crystal; symmetry; method; remark; result
TiNiGe; P-62m; DFT-HSE06; -; "second-order elastic constant C33 257.7 GPa; second-order elastic constant C44 119.0 GPa; isotropic Poisson ratio (VRH) 0.290"
Mg3Ir2RhIn3; P-62m; DFT-PBEsol; -; "second-order elastic constant C33 153.0 GPa; second-order elastic constant C44 40.95 GPa; isotropic Poisson ratio (VRH) 0.333; longitudinal wave velocity of the polycrystalline aggregate 4.299 km s⁻¹; transverse acoustic velocity vT in polycrystalline form 2.154 km s⁻¹; θD from elastic constants 277.1 K"
Ga2S2Te; R-3m, No. 166; DFT (LDA); -; "second-order elastic constant C33 44.73 GPa; second-order elastic constant C44 8.85 GPa; isotropic Poisson ratio (VRH) 0.320"
Ba5Ga; P4/mmm, No. 123; rVV10; -; "second-order elastic constant C33 15.63 GPa; second-order elastic constant C44 8.72 GPa; isotropic Poisson ratio (VRH) 0.252; longitudinal wave velocity of the polycrystalline aggregate 2.259 km s⁻¹; transverse acoustic velocity vT in polycrystalline form 1.300 km s⁻¹; θD from elastic constants 116.1 K"
Ca4Ag2InGa; R-3m, No. 166; DFT-PBEsol; -; "second-order elastic constant C33 90.13 GPa; second-order elastic constant C44 17.65 GPa; isotropic Poisson ratio (VRH) 0.293; longitudinal wave velocity of the polycrystalline aggregate 3.835 km s⁻¹; transverse acoustic velocity vT in polycrystalline form 2.075 km s⁻¹; θD from elastic constants 236.4 K"
IrNiSi; P4/nmm, No. 129; DFT-PBEsol; -; "second-order elastic constant C33 429.6 GPa; second-order elastic constant C44 70.14 GPa; isotropic Poisson ratio (VRH) 0.369; longitudinal wave velocity of the polycrystalline aggregate 5.362 km s⁻¹; transverse acoustic velocity vT in polycrystalline form 2.442 km s⁻¹; θD from elastic constants 355.8 K"
Ta3In; P4/mmm, No. 123; DFT-PBEsol; -; "second-order elastic constant C33 219.8 GPa; second-order elastic constant C44 102.6 GPa; isotropic Poisson ratio (VRH) 0.293; longitudinal wave velocity of the polycrystalline aggregate 4.328 km s⁻¹; transverse acoustic velocity vT in polycrystalline form 2.343 km s⁻¹; θD from elastic constants 295.1 K"
Ni4InSn6; I-42m, No. 121; DFT-PBEsol; -; "second-order elastic constant C33 147.1 GPa; second-order elastic constant C44 35.11 GPa; isotropic Poisson ratio (VRH) 0.355; longitudinal wave velocity of the polycrystalline aggregate 4.009 km s⁻¹; transverse acoustic velocity vT in polycrystalline form 1.899 km s⁻¹; θD from elastic constants 237.8 K"
Sr3PdAl3Ge2; P-62m, No. 189; DFT-HSE06; -; "second-order elastic constant C33 120.8 GPa; second-order elastic constant C44 55.84 GPa; ω_max(Γ) of the simulation cell 280.6 1/cm; isotropic Poisson ratio (VRH) 0.229; longitudinal wave velocity of the polycrystalline aggregate 4.744 km s⁻¹; transverse acoustic velocity vT in polycrystalline form 2.813 km s⁻¹"
Sc5SiS4; I4/m, No. 87; DFT-PBEsol; -; "second-order elastic constant C33 246.3 GPa; second-order elastic constant C44 43.55 GPa; isotropic Poisson ratio (VRH) 0.245; longitudinal wave velocity of the polycrystalline aggregate 7.176 km s⁻¹; transverse acoustic velocity vT in polycrystalline form 4.169 km s⁻¹; θD from elastic constants 529.5 K"
LaPbSbO6; P312, No. 149; DFT-PBEsol; -; "second-order elastic constant C33 138.8 GPa; second-order elastic constant C44 55.81 GPa; isotropic Poisson ratio (VRH) 0.330; longitudinal wave velocity of the polycrystalline aggregate 5.199 km s⁻¹; transverse acoustic velocity vT in polycrystalline form 2.622 km s⁻¹; θD from elastic constants 356.3 K"
VPd7; I4/mmm; DFT-PBEsol; -; "second-order elastic constant C33 278.6 GPa; second-order elastic constant C44 108.6 GPa; isotropic Poisson ratio (VRH) 0.332; longitudinal wave velocity of the polycrystalline aggregate 5.239 km s⁻¹; transverse acoustic velocity vT in polycrystalline form 2.625 km s⁻¹; θD from elastic constants 361.2 K"
Y2ZrN3; P-3m1, No. 164; DFT-PBEsol; -; "second-order elastic constant C33 391.6 GPa; second-order elastic constant C44 156.6 GPa; isotropic Poisson ratio (VRH) 0.208; longitudinal wave velocity of the polycrystalline aggregate 7.857 km s⁻¹; transverse acoustic velocity vT in polycrystalline form 4.771 km s⁻¹; θD from elastic constants 662.6 K"
RuRh2Ga3; P4/mmm, No. 123; DFT-PBEsol; -; "second-order elastic constant C33 346.2 GPa; second-order elastic constant C44 93.90 GPa; isotropic Poisson ratio (VRH) 0.310; longitudinal wave velocity of the polycrystalline aggregate 5.681 km s⁻¹; transverse acoustic velocity vT in polycrystalline form 2.983 km s⁻¹; θD from elastic constants 418.5 K"
ScMo2Al4; I4/mmm; DFT-r2SCAN; -; "second-order elastic constant C33 326.5 GPa; second-order elastic constant C44 80.55 GPa; isotropic Poisson ratio (VRH) 0.232; longitudinal wave velocity of the polycrystalline aggregate 7.399 km s⁻¹; transverse acoustic velocity vT in polycrystalline form 4.369 km s⁻¹; θD from elastic constants 566.1 K"
CaY8; I4/mmm, No. 139; DFT-PBEsol; -; "second-order elastic constant C33 54.45 GPa; second-order elastic constant C44 31.49 GPa; isotropic Poisson ratio (VRH) 0.260; longitudinal wave velocity of the polycrystalline aggregate 3.893 km s⁻¹; transverse acoustic velocity vT in polycrystalline form 2.219 km s⁻¹; θD from elastic constants 232.3 K"
Sr2GaNbO6; I4/m, No. 87; DFT-PBEsol; -; "second-order elastic constant C33 290.8 GPa; second-order elastic constant C44 32.17 GPa; isotropic Poisson ratio (VRH) 0.347; longitudinal wave velocity of the polycrystalline aggregate 6.491 km s⁻¹; transverse acoustic velocity vT in polycrystalline form 3.143 km s⁻¹; θD from elastic constants 457.1 K"
LaNiAgSi2; P4/nmm, No. 129; DFT-PBEsol; -; "second-order elastic constant C33 195.5 GPa; second-order elastic constant C44 86.79 GPa; isotropic Poisson ratio (VRH) 0.260; longitudinal wave velocity of the polycrystalline aggregate 5.570 km s⁻¹; transverse acoustic velocity vT in polycrystalline form 3.170 km s⁻¹; θD from elastic constants 406.1 K"
WPd2Ag; P4/mmm, No. 123; DFT-PBEsol; -; "second-order elastic constant C33 259.7 GPa; second-order elastic constant C44 96.92 GPa; isotropic Poisson ratio (VRH) 0.319"
Pd6SiSb2; P-62m, No. 189; DFT-PBEsol; -; "second-order elastic constant C33 159.6 GPa; second-order elastic constant C44 41.22 GPa; isotropic Poisson ratio (VRH) 0.392; longitudinal wave velocity of the polycrystalline aggregate 4.430 km s⁻¹; transverse acoustic velocity vT in polycrystalline form 1.866 km s⁻¹; θD from elastic constants 249.1 K"
MgPt5Zn4; P4/mmm; DFT-PBEsol; -; "second-order elastic constant C33 224.0 GPa; second-order elastic constant C44 88.63 GPa; isotropic Poisson ratio (VRH) 0.331; longitudinal wave velocity of the polycrystalline aggregate 4.381 km s⁻¹; transverse acoustic velocity vT in polycrystalline form 2.200 km s⁻¹; θD from elastic constants 303.2 K"
Zr2V3Ir; R-3m, No. 166; DFT-r2SCAN; -; "second-order elastic constant C33 308.4 GPa; second-order elastic constant C44 83.97 GPa; isotropic Poisson ratio (VRH) 0.323; longitudinal wave velocity of the polycrystalline aggregate 5.705 km s⁻¹; transverse acoustic velocity vT in polycrystalline form 2.917 km s⁻¹; θD from elastic constants 382.1 K"
AlGeO3; P-31m, No. 162; DFT-r2SCAN; -; "second-order elastic constant C33 216.5 GPa; second-order elastic constant C44 46.30 GPa; isotropic Poisson ratio (VRH) 0.277; longitudinal wave velocity of the polycrystalline aggregate 7.704 km s⁻¹; transverse acoustic velocity vT in polycrystalline form 4.279 km s⁻¹; θD from elastic constants 625.8 K"
Ni2AgAl3; P3m1, No. 156; DFT-PBEsol; -; "second-order elastic constant C33 266.0 GPa; second-order elastic constant C44 45.57 GPa; isotropic Poisson ratio (VRH) 0.336; longitudinal wave velocity of the polycrystalline aggregate 5.577 km s⁻¹; transverse acoustic velocity vT in polycrystalline form 2.774 km s⁻¹; θD from elastic constants 387.2 K"
Tl2MnSnCl6; R-3; DFT-PBEsol; not the ground state; "second-order elastic constant C33 29.15 GPa; second-order elastic constant C44 8.64 GPa; maximum local spin moment 4.367 μB; isotropic Poisson ratio (VRH) 0.383; longitudinal wave velocity of the polycrystalline aggregate 2.784 km s⁻¹; transverse acoustic velocity vT in polycrystalline form 1.212 km s⁻¹"
NbVB; I4/mmm, No. 139; rVV10+SOC; -; "second-order elastic constant C33 505.4 GPa; second-order elastic constant C44 143.8 GPa; isotropic Poisson ratio (VRH) 0.263; longitudinal wave velocity of the polycrystalline aggregate 7.635 km s⁻¹; transverse acoustic velocity vT in polycrystalline form 4.333 km s⁻¹; θD from elastic constants 621.6 K"
VMo4GeSi2; I4/mcm, No. 140; DFT-PBEsol; -; "second-order elastic constant C33 401.7 GPa; second-order elastic constant C44 116.7 GPa; isotropic Poisson ratio (VRH) 0.281; longitudinal wave velocity of the polycrystalline aggregate 6.962 km s⁻¹; transverse acoustic velocity vT in polycrystalline form 3.840 km s⁻¹; θD from elastic constants 528.5 K"
BaCo6As4; I4/mmm, No. 139; DFT-PBEsol; -; "second-order elastic constant C33 156.5 GPa; second-order elastic constant C44 67.47 GPa; isotropic Poisson ratio (VRH) 0.276; longitudinal wave velocity of the polycrystalline aggregate 5.178 km s⁻¹; transverse acoustic velocity vT in polycrystalline form 2.882 km s⁻¹; θD from elastic constants 385.7 K"
HfP2O6F2; P-3m1; rVV10; -; "second-order elastic constant C33 18.11 GPa; second-order elastic constant C44 26.91 GPa; isotropic Poisson ratio (VRH) 0.192"
RhGa4Al; I4/mcm, No. 140; HISS; -; "second-order elastic constant C33 230.7 GPa; second-order elastic constant C44 17.64 GPa; isotropic Poisson ratio (VRH) 0.348"
Sc3ZnAl3Si2; P-62m, No. 189; DFT-PBEsol; -; "second-order elastic constant C33 168.3 GPa; second-order elastic constant C44 79.14 GPa; isotropic Poisson ratio (VRH) 0.237; longitudinal wave velocity of the polycrystalline aggregate 7.089 km s⁻¹; transverse acoustic velocity vT in polycrystalline form 4.160 km s⁻¹; θD from elastic constants 535.8 K"
Ta2NbCN2; P3m1; DFT-PBEsol; -; "second-order elastic constant C33 838.2 GPa; second-order elastic constant C44 190.8 GPa; isotropic Poisson ratio (VRH) 0.232; longitudinal wave velocity of the polycrystalline aggregate 7.024 km s⁻¹; transverse acoustic velocity vT in polycrystalline form 4.150 km s⁻¹; θD from elastic constants 618.6 K"